Simulation summary

Measurements on undoped BaTiO3 (P4mm) find a band gap of 3.1 eV (bulk).
Task: estimate the revM06 result for a substitutional Sc impurity at the Ti site in tetragonal BaTiO3 (site fraction 1/8).
Answer: theoretical largest eigenvalue gap in the neighborhood of the Fermi level 4.441 eV and theoretical E_gap (HOMO-LUMO) 0.000 eV

Q: What does GGA-PBEsol give for the (110) surface plane of In3P2Sb (No. 36) (d_slab = 4.2 Å)?
A: The electron affinity is 3.55 eV.

Q: What does HSE give for the (10-10) surface plane of Mg2NiSi (No. 194) (d_slab = 7.1 Å)?
A: The electronic density of states near the Fermi level (within about 0.4 eV) is 0.322 states/eV per atom.

Task: estimate the r²SCAN result for the (100) surface plane of FrCuF3 (No. 140) (d_slab = 9.9 Å).
Answer: mean nearest-neighbor separation 2.096 Å, film thickness t from the outermost nuclear positions 8.894 Å and min. internuclear distance 1.808 Å

Task: estimate the PET-OMat-S (machine-learned potential) result for Be3Mn4Si3O12Se (No. 218) (remark: not the ground state).
Answer: polycrystalline longitudinal sound velocity 7.074 km/s, speed of sound (shear waves, polycrystal) 3.513 km/s and Debye temperature derived from elastic moduli 497.8 K

Task: estimate the r²SCAN result for Cu substituting for Pd (site 1 of 4) in MoPd9Ag2 (P4/mmm) (1 in 18).
Answer: lattice constant a 3.923 Å, lattice parameter c 11.82 Å, ⟨d⟩ from the doped site to its 12 NNs 2.695 Å and change in cell volume per atom -0.676 %

Q: What does GGA-PBEsol give for neutral Pd on the In site in La3Pd2CuIn3 (No. 157) (27-atom supercell, elemental reference states)?
A: The E_form is 0.20 eV.

Q: What does GGA-PBEsol give for the (001) surface of LaNiGe2 (Pnma) (15.7 Å film)?
A: The E_surf is 1.32 J/m².

Q: What does PBEsol+D3(BJ) give for neutral Ca on the Rb site in Rb2CaMgBi2 (No. 115) (24-atom simulation cell)?
A: The theoretical largest eigenvalue gap in the neighborhood of the Fermi level is 0.283 eV and the theoretical E_gap (HOMO-LUMO) is 0.000 eV.

Task: estimate the GGA-PBEsol result for Nb12Al13Co (No. 8) (two solute atoms near each other) (remark: doubtful).
Answer: defect pairing energy (negative when pairing is favourable) 0.897 eV

Task: estimate the PBEsol+D3(BJ) result for As substituting for Se (next to 4 Zn) in Cd2Zn2SSe3 (R3m) (1 in 12) (remark: doubtful).
Answer: total spin magnetic moment of the cell 0.431 Bohr magnetons and maximum site-projected spin moment 0.132 Bohr magnetons

Q: What does MACE-MPA-0 (machine-learned potential) give for Mo3Co3Al2 (No. 155)?
A: The B0 is 210 GPa.